Relaxed structures from a DFT study of Al on C's site next to N on C's site in C (Fd-3m)

They can include metastable forms and reference structures, such as a clean host or a free molecule. Learned potentials proposed many of the starting structures, and made any amorphous part.

A periodic cell (AlC254N, charge +1, net moment 1 μB), relaxed in DD-r2SCAN (17.3% exact exchange):
256
Lattice="-7.0913 7.0913 7.0913 7.0913 -7.0913 7.0913 7.0913 7.0913 -7.0913" pbc="T T T"
C 5.315 7.088 -5.315
C 5.313 5.321 -3.548
C 9.016 5.159 -3.386
C 4.43 4.434 -2.66
C 4.421 7.983 -2.653
C 7.978 4.408 -2.635
C 6.172 6.225 -2.623
C 5.32 3.548 -1.775
C 3.543 5.321 -1.772
C 7.087 5.323 -1.759
C 3.539 8.868 -1.769
C 8.871 3.515 -1.742
C 5.29 7.094 -1.742
C 9.75 0.883 -0.884
C 7.976 2.647 -0.874
C 4.434 2.663 -0.89
C 2.658 4.437 -0.889
C 6.204 4.433 -0.882
C 9.753 4.427 -0.875
C 4.417 6.209 -0.871
C 2.655 7.977 -0.885
C 7.093 0.001 0
C 1.78 1.8 -0.027
C 5.325 1.778 -0.005
C 8.865 1.766 0.008
C 0.002 3.549 -0.001
C 7.092 3.545 0.004
C 3.549 3.554 -0.005
C 1.772 5.321 -0.001
C 5.316 5.322 0.004
C 3.537 7.092 0.008
C 1.769 8.859 -0.004
C 3.542 10.639 0.001
C 1.763 12.412 -0.009
C 0.006 14.174 -0.005
C 0.906 0.926 0.847
C 0.864 11.478 0.843
C 6.207 -0.885 0.886
C 9.749 -0.887 0.887
C 4.445 0.894 0.879
C 7.978 0.884 0.89
C 11.523 0.885 0.888
C -0.883 2.66 0.885
C 2.665 2.675 0.88
C 6.208 2.662 0.887
C 9.75 2.657 0.89
C 0.886 4.436 0.886
C 4.433 4.437 0.887
C 7.977 4.432 0.889
C -0.885 6.205 0.888
C 2.655 6.206 0.89
C 6.203 6.206 0.89
C 0.884 7.975 0.885
C 4.429 7.978 0.89
C 2.658 9.745 0.884
N 1.909 0.127 1.646
C -0.113 12.265 1.642
C 3.55 -1.763 1.776
C 7.092 -1.77 1.775
C 5.325 0.004 1.77
C 8.864 -0.001 1.774
C 0.006 1.778 1.782
C 3.573 1.803 1.765
C 7.093 1.773 1.773
C 10.635 1.773 1.776
C -1.772 3.547 1.777
C 8.863 3.546 1.775
C 1.774 3.554 1.771
C 5.325 3.554 1.772
C 0 5.32 1.774
C 3.545 5.321 1.773
C 7.091 5.32 1.774
C -1.774 7.09 1.773
C 1.77 7.09 1.774
C 5.317 7.092 1.775
C -0.004 8.857 1.769
C 3.545 8.86 1.774
C 1.767 10.621 1.766
Al 0.889 -0.873 2.646
C 2.699 0.931 2.638
C -0.919 11.488 2.64
C 6.206 -2.658 2.66
C 9.749 -2.659 2.659
C 4.439 -0.885 2.658
C 7.977 -0.886 2.659
C 11.519 -0.887 2.66
C -0.914 0.916 2.678
C 6.207 0.887 2.658
C 9.749 0.887 2.66
C 0.886 2.67 2.66
C 4.444 2.674 2.657
C 7.977 2.659 2.659
C -0.887 4.435 2.66
C 2.659 4.436 2.659
C 6.207 4.436 2.659
C -2.66 6.205 2.659
C 0.885 6.206 2.659
C 4.431 6.206 2.66
C -0.888 7.975 2.658
C 2.659 7.975 2.66
C 0.884 9.742 2.658
C 4.441 9.74 2.659
C 2.676 11.499 2.66
C 7.092 -3.545 3.546
C 5.322 -1.774 3.547
C 8.863 -1.771 3.544
C 3.55 -0.002 3.537
C 7.092 -0.002 3.543
C 10.633 0.002 3.548
C -1.797 1.799 3.55
C 1.764 1.783 3.544
C 5.321 1.775 3.542
C 8.863 1.773 3.545
C 7.091 3.546 3.543
C -0.003 3.552 3.549
C 3.546 3.551 3.543
C -1.774 5.32 3.545
C 1.771 5.321 3.545
C 5.318 5.319 3.544
C 0 7.09 3.544
C 3.545 7.09 3.546
C -1.776 8.86 3.543
C 1.773 8.858 3.547
C -0.004 10.624 3.541
C 3.572 10.608 3.555
C -0.113 0.131 3.691
C 9.75 -4.429 4.428
C 4.441 -2.664 4.437
C 7.978 -2.656 4.429
C 6.206 -0.887 4.431
C 9.749 -0.886 4.432
C 4.431 0.89 4.429
C 7.976 0.882 4.427
C -0.893 2.673 4.44
C 2.66 2.663 4.43
C 6.204 2.657 4.427
C 9.747 2.662 4.432
C -2.662 4.436 4.431
C 0.885 4.436 4.433
C 4.429 4.433 4.428
C 7.976 4.432 4.429
C -0.884 6.206 4.429
C 2.656 6.205 4.429
C 6.204 6.205 4.43
C -2.658 7.978 4.428
C 0.886 7.975 4.433
C 4.434 7.975 4.433
C -0.888 9.747 4.432
C 2.662 9.739 4.437
C 2.676 -0.886 4.457
C 0.864 0.931 4.478
C 5.325 -3.55 5.323
C 8.865 -3.538 5.312
C 3.572 -1.782 5.348
C 7.092 -1.772 5.318
C 1.767 0.007 5.335
C 5.318 -0.003 5.317
C 8.862 -0.001 5.317
C 3.542 1.773 5.317
C 7.09 1.762 5.307
C 1.769 3.55 5.32
C 5.314 3.542 5.31
C 8.86 3.544 5.315
C -1.777 3.554 5.323
C -3.545 5.321 5.314
C -0.001 5.321 5.319
C 3.538 5.319 5.311
C 7.088 5.315 5.312
C -1.767 7.093 5.311
C 1.772 7.09 5.319
C 5.319 7.088 5.318
C -3.542 8.869 5.31
C 0.001 8.861 5.319
C 3.55 8.856 5.324
C -0.002 1.809 5.355
C 6.208 -6.203 6.205
C 4.434 -4.434 6.208
C 7.979 -4.419 6.192
C 6.207 -2.658 6.207
C 0.884 -0.885 6.213
C 4.441 -0.885 6.216
C 7.977 -0.886 6.204
C -0.893 0.895 6.219
C 2.658 0.889 6.211
C 6.203 0.883 6.2
C 7.973 2.641 6.186
C -2.662 2.663 6.207
C 0.882 2.678 6.224
C 4.429 2.657 6.202
C -4.431 4.434 6.202
C -0.887 4.437 6.208
C 2.656 4.433 6.202
C 6.199 4.424 6.191
C -2.647 6.207 6.19
C 0.886 6.205 6.205
C 4.42 6.202 6.192
C -4.427 7.985 6.189
C -0.884 7.978 6.203
C 5.322 -5.322 7.095
C 3.55 -3.551 7.1
C 1.773 -1.773 7.098
C 5.324 -1.774 7.098
C -0.004 0.004 7.099
C 3.545 -0.001 7.096
C 7.09 -0.002 7.089
C -1.778 1.778 7.1
C 1.769 1.777 7.097
C 5.313 1.765 7.086
C 3.539 3.543 7.088
C 7.089 3.51 7.055
C -0.001 3.557 7.102
C -1.771 5.323 7.089
C 1.771 5.32 7.092
C 5.294 5.315 7.065
C -3.519 7.099 7.062
C 3.544 7.089 7.091
C -4.392 6.226 7.933
C 6.177 6.186 7.949
C 4.435 -2.659 7.981
C 2.659 -0.887 7.981
C 0.884 0.888 7.981
C 4.429 0.883 7.978
C 6.198 2.645 7.97
C -0.888 2.664 7.982
C 2.655 2.658 7.979
C -2.66 4.435 7.974
C 0.885 4.438 7.983
C 4.421 4.426 7.972
C 3.545 -1.773 8.866
C 1.77 -0.001 8.866
C -0.002 1.775 8.867
C 3.537 1.765 8.864
C -1.773 3.548 8.867
C 1.771 3.547 8.865
C 5.29 3.516 8.862
C 3.542 5.317 8.863
C 2.655 0.883 9.749
C 4.417 2.645 9.747
C 4.42 -4.419 9.754
C 2.656 -2.656 9.751
C 0.885 -0.886 9.75
C -0.885 0.885 9.751
C 0.885 2.661 9.751
C 3.538 -3.538 10.637
C 1.771 -1.771 10.635
C 0 0 10.636
C 3.545 0 10.635
C -1.767 1.767 10.639
C 1.772 1.774 10.635
C 3.543 3.545 10.634
C 2.659 -0.886 11.519
C 0.886 0.888 11.52
C -0.884 2.658 11.523
C 1.774 0.002 12.402
C 0.002 1.774 12.407
C 0.886 -0.887 13.286

A periodic cell (AlC254N), relaxed in DD-r2SCAN (17.3% exact exchange):
256
Lattice="-7.0913 7.0913 7.0913 7.0913 -7.0913 7.0913 7.0913 7.0913 -7.0913" pbc="T T T"
C 6.204 6.202 -6.2
C 7.088 5.319 -5.315
C 5.318 7.091 -5.316
C 6.203 4.432 -4.43
C 4.431 6.204 -4.431
C 7.086 3.547 -3.543
C 5.317 5.318 -3.546
C 3.545 7.091 -3.546
C 2.661 2.658 -2.658
C 6.202 2.66 -2.658
C 4.43 4.427 -2.663
C 7.965 4.437 -2.652
C 6.201 6.207 -2.659
C 4.43 7.977 -2.66
C 9.712 2.682 -2.622
C 3.547 1.773 -1.772
C 7.087 1.775 -1.77
C 10.638 1.782 -1.767
C 1.775 3.543 -1.771
C 5.316 3.545 -1.772
C 3.545 5.308 -1.781
C 7.084 5.321 -1.768
C 5.316 7.089 -1.776
C 3.543 8.862 -1.776
C 8.832 3.545 -1.74
C 2.662 0.886 -0.883
C 6.204 0.89 -0.888
C 9.753 0.885 -0.885
C 0.898 2.657 -0.873
C 4.431 2.659 -0.885
C 7.96 2.663 -0.869
C 2.658 4.427 -0.888
C 6.2 4.432 -0.882
C 4.427 6.188 -0.902
C 2.653 7.971 -0.897
C 0.004 -0.005 0.008
C 3.547 0.002 0
C 7.094 0.006 -0.003
C 10.639 -0.001 0.004
C 1.778 1.771 0.007
C 5.317 1.773 0.001
C 8.863 1.776 0.003
C 0 3.543 0.004
C 3.545 3.543 0.001
C 7.081 3.545 0.011
C 1.768 5.311 -0.003
C 5.314 5.316 0
C 3.545 7.059 -0.03
C 1.746 8.863 -0.026
C 4.409 7.941 0.849
C 2.661 -0.886 0.889
C 6.211 -0.875 0.882
C 9.754 -0.884 0.887
C 0.888 0.886 0.891
C 4.432 0.888 0.887
C 7.981 0.89 0.887
C 11.523 0.886 0.89
C -0.887 2.658 0.89
C 2.661 2.658 0.89
C 6.2 2.66 0.892
C 9.75 2.66 0.89
C 0.883 4.427 0.887
C 4.43 4.429 0.887
C 7.974 4.432 0.891
C 2.651 6.191 0.88
C 6.205 6.204 0.89
C 0.874 7.971 0.882
C 2.628 9.728 0.857
C 0.885 11.521 0.889
C 3.421 8.725 1.649
C 3.548 -1.768 1.777
C 10.638 -1.773 1.774
C 7.122 -1.742 1.774
C 1.771 0.002 1.776
C 5.32 0.004 1.772
C 8.873 0.009 1.774
C -0.001 1.773 1.775
C 3.546 1.773 1.775
C 7.091 1.774 1.774
C 10.638 1.775 1.775
C -1.776 3.544 1.775
C 1.772 3.543 1.774
C 5.316 3.544 1.775
C 8.863 3.545 1.776
C -0.01 5.308 1.774
C 3.542 5.312 1.77
C 7.091 5.315 1.776
C -1.775 7.091 1.774
C 1.741 7.059 1.774
C 5.308 7.086 1.776
C -0.005 8.862 1.772
C -1.774 10.636 1.775
C 1.767 10.634 1.777
C 6.241 -2.622 2.637
C 2.62 7.941 2.637
C 9.752 -2.66 2.659
C 2.628 -2.63 2.682
C 0.872 -0.873 2.664
C 4.432 -0.882 2.66
C 7.993 -0.87 2.656
C -0.891 0.89 2.661
C 2.658 0.888 2.661
C 6.205 0.888 2.659
C 9.754 0.89 2.659
C -2.66 2.659 2.66
C 0.886 2.659 2.66
C 4.431 2.658 2.66
C 7.977 2.659 2.66
C -0.891 4.427 2.659
C 2.658 4.429 2.659
C 6.204 4.429 2.661
C -2.66 6.204 2.66
C 0.869 6.188 2.656
C 4.431 6.197 2.659
C -0.889 7.977 2.659
C 0.881 9.75 2.66
C -2.66 9.75 2.66
C 5.317 -1.765 3.546
C 8.866 -1.773 3.543
C 1.746 -1.747 3.547
C -0.008 0.007 3.546
C 3.543 0.004 3.549
C 7.093 0.004 3.544
C -1.775 1.774 3.546
C 1.773 1.773 3.546
C 5.316 1.773 3.545
C 8.864 1.773 3.545
C -3.546 3.544 3.546
C -0.001 3.545 3.545
C 3.546 3.544 3.544
C 7.09 3.543 3.546
C -1.774 5.318 3.545
C 1.771 5.316 3.543
C 5.319 5.312 3.548
C -3.545 7.091 3.546
C -0.005 7.089 3.544
C 3.547 7.086 3.537
C -1.774 8.865 3.545
C 1.763 8.864 3.546
C -3.545 10.635 3.544
C 3.421 -3.422 3.685
C 7.977 -2.663 4.434
C 2.653 -0.875 4.439
C 6.203 -0.884 4.432
C 9.749 -0.891 4.429
C 0.883 0.89 4.432
C 4.43 0.888 4.433
C 7.975 0.886 4.429
C -0.887 2.66 4.431
C 2.663 2.66 4.429
C 6.2 2.657 4.429
C 9.75 2.658 4.431
C -2.659 4.432 4.431
C 0.889 4.432 4.429
C 4.432 4.429 4.433
C 7.979 4.428 4.433
C -4.429 6.202 4.433
C -0.888 6.207 4.429
C 2.661 6.204 4.434
C 6.21 6.191 4.438
C -2.659 7.981 4.429
C 0.883 7.978 4.432
C 6.24 -4.452 4.469
C 4.409 -2.622 4.47
C 4.451 7.941 4.469
C 7.116 -5.324 5.345
C 5.308 -3.548 5.325
C 7.088 -1.775 5.317
C 1.769 0.006 5.323
C 5.316 0.004 5.322
C 8.86 -0.004 5.313
C 0.002 1.775 5.315
C 3.545 1.774 5.32
C 7.083 1.773 5.312
C -1.772 3.547 5.315
C 1.782 3.545 5.31
C 5.318 3.543 5.319
C 8.862 3.543 5.317
C -3.544 5.319 5.317
C 0.003 5.321 5.313
C 3.547 5.315 5.32
C 7.095 5.311 5.324
C -5.312 7.087 5.324
C -1.774 7.099 5.312
C 1.774 7.093 5.317
C 5.323 7.065 5.345
C 3.545 -1.742 5.351
C 6.21 -6.211 6.219
C 4.431 -4.432 6.213
C 2.651 -2.653 6.219
C 6.205 -2.663 6.206
C 0.883 -0.884 6.209
C 4.427 -0.87 6.222
C 7.974 -0.89 6.203
C -0.888 0.887 6.203
C 2.658 0.89 6.209
C 6.201 0.886 6.203
C -2.66 2.658 6.201
C 0.902 2.663 6.189
C 4.431 2.659 6.206
C 7.963 2.655 6.192
C -4.431 4.43 6.205
C -0.881 4.437 6.194
C 2.663 4.432 6.203
C 6.204 4.428 6.208
C -6.202 6.201 6.209
C -2.656 6.218 6.192
C 0.889 6.207 6.203
C 4.433 6.192 6.218
C 5.319 -5.32 7.098
C 3.542 -3.543 7.098
C 1.768 -1.769 7.1
C 5.314 -1.773 7.094
C -0.003 0.002 7.094
C 3.545 0.009 7.102
C 7.084 -0.004 7.089
C -1.774 1.773 7.084
C 1.774 1.776 7.091
C 5.317 1.773 7.093
C -3.544 3.542 7.087
C 0.031 3.545 7.061
C 3.547 3.545 7.092
C 7.088 3.543 7.091
C -5.316 5.315 7.095
C -1.773 5.344 7.066
C 1.78 5.322 7.088
C 5.319 5.312 7.098
C -0.85 2.682 7.941
C -2.638 4.462 7.948
C 4.43 -2.66 7.981
C 2.658 -0.884 7.983
C 6.2 -0.891 7.978
C 0.886 0.885 7.982
C 4.43 0.89 7.983
C 2.661 2.66 7.978
C 6.203 2.658 7.978
C 0.899 4.439 7.971
C 4.432 4.429 7.981
C -1.635 3.669 8.741
C 3.545 -1.773 8.867
C 1.775 -0.001 8.868
C 0.005 1.782 8.867
C 3.547 1.775 8.867
C 1.778 3.549 8.862
C 2.661 -2.662 9.752
C 0.898 -0.899 9.753
C -0.851 0.85 9.771
C 2.661 0.886 9.752
Al -2.66 2.659 9.752
C 0.893 2.659 9.751
C 1.778 -1.78 10.639
C 0.025 -0.026 10.643
C 1.778 1.771 10.639
C 0.005 3.543 10.628
N -1.645 1.644 10.766
C 0.899 0.88 11.53

A periodic cell (AlC254N, charge -1, net moment 1 μB), relaxed in DD-r2SCAN (17.3% exact exchange):
256
Lattice="-7.0913 7.0913 7.0913 7.0913 -7.0913 7.0913 7.0913 7.0913 -7.0913" pbc="T T T"
C 9.763 4.408 -4.391
C 6.204 7.973 -4.436
C 7.865 6.066 -4.306
C 10.634 3.519 -3.514
C 5.31 5.314 -3.542
C 8.845 5.274 -3.495
C 3.544 7.091 -3.546
C 7.069 7.067 -3.518
C 5.319 8.861 -3.548
C 4.426 4.431 -2.659
C 2.658 6.207 -2.66
C 4.43 7.978 -2.657
C 9.749 2.641 -2.639
C 7.978 4.399 -2.622
C 6.181 6.205 -2.634
C 5.315 3.543 -1.772
C 3.542 5.32 -1.772
C 7.085 5.31 -1.759
C 1.774 7.093 -1.772
C 5.305 7.088 -1.76
C 3.544 8.865 -1.774
C 8.859 3.524 -1.749
C 7.975 2.646 -0.874
C 4.426 2.658 -0.891
C 11.517 2.657 -0.884
C 2.658 4.436 -0.889
C 6.199 4.428 -0.88
C 9.748 4.427 -0.877
C 0.892 6.207 -0.881
C 4.424 6.206 -0.88
C 7.975 6.202 -0.881
C 2.659 7.98 -0.886
C 6.201 7.977 -0.885
C 0.89 9.752 -0.89
C 2.656 11.502 -0.929
C 10.634 -0.003 0.002
C 1.751 1.806 -0.04
C 5.308 1.762 -0.004
C 8.86 1.764 0.007
C 12.399 1.776 -0.004
C 3.543 3.546 -0.001
C 7.086 3.538 0.004
C 10.633 3.545 0.004
C 1.774 5.32 0.002
C 5.313 5.318 0.003
C 8.861 5.316 0.003
C 0.007 7.094 0.007
C 3.541 7.092 0.003
C 7.089 7.091 0.001
C 1.775 8.867 0.001
C 0.01 10.646 -0.004
C 0.772 1 0.765
C 6.2 -0.888 0.888
C 9.748 -0.886 0.888
C 13.291 -0.885 0.884
C 4.416 0.869 0.884
C 7.974 0.882 0.889
C 11.52 0.885 0.885
C 2.657 2.663 0.884
C 6.2 2.654 0.887
C 9.748 2.656 0.888
C 0.886 4.434 0.885
C 4.431 4.434 0.886
C 7.974 4.429 0.887
C -0.884 6.207 0.888
C 2.658 6.206 0.888
C 6.202 6.205 0.885
C 0.89 7.98 0.889
C 4.429 7.979 0.886
C -0.882 9.754 0.887
C 2.66 9.754 0.888
C 0.903 11.539 0.884
Al 1.828 -0.056 1.749
C -0.027 1.799 1.749
C 7.09 -1.773 1.774
C 10.635 -1.771 1.772
C 5.31 -0.012 1.777
C 8.862 -0.001 1.773
C 12.408 -0.001 1.772
C 3.576 1.799 1.792
C 7.087 1.768 1.773
C 10.635 1.77 1.772
C 1.773 3.546 1.772
C 8.861 3.543 1.771
C 5.33 3.557 1.774
C 0.001 5.319 1.772
C 3.543 5.319 1.772
C 7.092 5.321 1.77
C -1.771 7.093 1.771
C 1.773 7.092 1.773
C 5.315 7.092 1.77
C 0.004 8.867 1.773
C 3.545 8.864 1.774
C 1.784 10.644 1.777
C -0.028 12.378 1.792
C 3.677 -1.906 1.944
C 6.212 -2.661 2.665
C 9.749 -2.655 2.655
C 4.455 -0.9 2.701
C 7.977 -0.885 2.658
C 11.521 -0.887 2.66
C 6.202 0.884 2.661
C 9.749 0.884 2.657
C 0.89 2.659 2.656
C 4.459 2.683 2.656
C 7.975 2.656 2.656
C 11.521 2.658 2.656
C -0.887 4.433 2.656
C 2.659 4.433 2.66
C 6.209 4.439 2.654
C 9.748 4.431 2.654
C 0.888 6.205 2.657
C 4.427 6.205 2.655
C -0.884 7.979 2.656
C 2.656 7.977 2.658
C 6.202 7.977 2.654
C 4.433 9.742 2.665
C 0.888 9.752 2.661
C -0.912 11.495 2.656
C 2.797 0.998 2.785
C 7.093 -3.543 3.543
C 8.863 -1.767 3.541
C 7.093 -0.001 3.549
C 8.864 1.768 3.54
C 0.002 3.544 3.543
C 7.092 3.546 3.54
C 10.636 3.542 3.538
C 3.549 3.553 3.549
C -1.77 5.318 3.538
C 1.771 5.319 3.546
C 5.313 5.321 3.537
C 8.862 5.318 3.535
C 0.003 7.09 3.54
C 3.539 7.091 3.541
C 7.085 7.093 3.534
C -1.775 8.863 3.54
C 1.772 8.861 3.549
C 5.315 8.861 3.543
C 5.344 -1.771 3.577
C 3.589 0.018 3.596
C 1.796 1.794 3.573
C 5.328 1.776 3.553
C -0.005 10.626 3.553
C 4.436 -2.664 4.448
C 7.98 -2.65 4.426
C 2.66 -0.889 4.45
C 0.89 0.882 4.437
C 7.979 0.887 4.432
C -0.885 2.657 4.43
C 6.21 2.662 4.434
C 9.749 2.652 4.421
C -2.657 4.429 4.419
C 0.885 4.433 4.434
C 4.432 4.437 4.432
C 7.974 4.431 4.418
C -0.88 6.205 4.421
C 2.656 6.204 4.431
C 6.192 6.206 4.415
C -2.659 7.98 4.418
C 0.885 7.975 4.432
C 4.421 7.974 4.426
C -0.89 9.744 4.434
C 6.222 -0.886 4.452
C 4.464 0.885 4.47
C 2.657 2.682 4.457
C 5.318 -3.546 5.325
C 8.861 -3.529 5.301
C 3.547 -1.775 5.33
C 7.1 -1.768 5.326
C 1.773 -0.002 5.326
C 5.339 0.004 5.342
C 0.001 1.771 5.318
C 3.553 1.778 5.333
C 7.096 1.774 5.321
C -1.774 3.545 5.316
C 5.32 3.548 5.319
C 8.865 3.533 5.296
C 1.774 3.558 5.331
C -3.541 5.313 5.292
C -0.002 5.319 5.318
C 3.543 5.321 5.319
C 7.075 5.322 5.293
C -1.762 7.089 5.296
C 1.77 7.089 5.32
C 5.3 7.093 5.301
C -3.55 8.879 5.293
C -0.003 8.859 5.321
C 3.54 8.854 5.326
C 7.978 -4.403 6.175
C 6.205 -2.654 6.208
C 4.436 -0.885 6.214
C 2.66 0.888 6.21
C 6.217 0.888 6.217
C -2.661 2.663 6.207
C 0.885 2.662 6.207
C 4.435 2.664 6.211
C -0.892 4.432 6.207
C 2.657 4.439 6.211
C 6.205 4.437 6.2
C -2.639 6.207 6.162
C 0.883 6.204 6.206
C 4.427 6.205 6.202
C 7.949 6.211 6.154
C -4.439 8.005 6.154
C -0.889 7.973 6.201
C 2.656 7.971 6.21
C 6.175 7.977 6.175
C -5.315 5.322 6.986
C -3.55 7.087 6.986
C 7.087 -3.536 7.087
C 5.318 -1.77 7.095
C 3.547 0.002 7.094
C -1.773 1.773 7.092
C 1.772 1.774 7.092
C 5.325 1.777 7.095
C -0.002 3.545 7.092
C 3.545 3.549 7.094
C -3.551 3.553 7.095
C -1.781 5.322 7.095
C 1.771 5.322 7.094
C 5.317 5.32 7.09
C -0.004 7.088 7.092
C 7.057 7.112 7.051
N -4.419 6.19 7.636
C 6.18 -4.408 7.979
C 4.425 -2.653 7.979
C 2.657 -0.885 7.978
C 0.886 0.885 7.977
C 4.434 0.889 7.978
C -0.879 2.651 7.98
C 2.658 2.661 7.977
C -2.651 4.422 8.006
C 0.884 4.434 7.977
C 4.429 4.432 7.978
C 5.305 -3.534 8.86
C 3.542 -1.77 8.861
C 1.771 0 8.86
C 0.002 1.769 8.861
C 3.542 1.771 8.861
C -1.757 3.528 8.865
C 1.771 3.548 8.861
C 5.306 3.533 8.865
C 0.884 -0.885 9.743
C 4.432 -0.885 9.745
C 2.657 0.887 9.743
C 0.886 2.661 9.745
C 4.424 2.654 9.745
C 3.545 0.001 10.626
C 1.77 1.778 10.625
C 3.542 3.549 10.629
C 2.657 -0.885 11.504
C 0.878 0.893 11.504
C -0.89 2.662 11.518
C 2.656 2.671 11.506
C 1.762 0.01 12.377
C -0.008 1.779 12.395
